formula & case & functional & remark & result \\
\hline
amorphous Ga-Zn oxide (Ga:Zn = 5:1) & O atom (of a hydroxyl; neighbours Ga at 1.92 Å (which has 5 O), Ga at 1.95 Å (4 O); H at 0.989 Å; 0.99 Å from the defect) at interstitial H (charge +1; as a hydroxyl; nearest metals Ga at 2.4 Å, Ga at 2.4 Å, Ga at 2.4 Å, Ga at 2.5 Å and Ga at 2.9 Å) & DFT-r2SCAN & not checked against measurements; a learned potential made the glass; without the cell's charged background, about 0.2 eV higher per unit of positive charge; with the core hole its sign may differ & O 1s BE shift (initial state only) vs. mean O BE of the defect-free film 1.12 eV; O 1s binding energy shift in the initial-state approximation, relative to the same atom without the defect 1.37 eV \\
clean bixbyite In₂O₃(111) surface & surface In atom (bonded to 5 O, and to O of the adsorbate; 0.9 Å below the adsorbate-free surface's top heavy atom) beside intact adsorbed MeOH, θ = 0.56 nm⁻² & r2SCAN ΔSCF on r2SCAN+rVV10 geometries & - & In 3d5/2 CLS relative to the substrate component -0.10 eV; initial-state In 3d5/2 chemical shift referenced to the substrate signal -0.25 eV; final-state relaxation term in BE(In 3d5/2) − BE(substrate In 3d5/2) 0.15 eV \\